We ran HSE06 on a substitutional Te atom in c-elemental silicon (charge +1, spin 1/2, about Td symmetry, nucleus: Si with 4 Si at 2.35 to 2.36 Å, 5.76 Å from the atom with the most spin, mean of 12 alike) (remark: probably depends on the cell's size; sensitive to the k-mesh; the isotropic part lacks core polarization) and found that its isotropic hyperfine interaction with the ²⁹Si nucleus is -16.4 MHz and its silicon-29 dipolar hyperfine coupling constant (A∥ − A_iso)/2 is -0.27 MHz.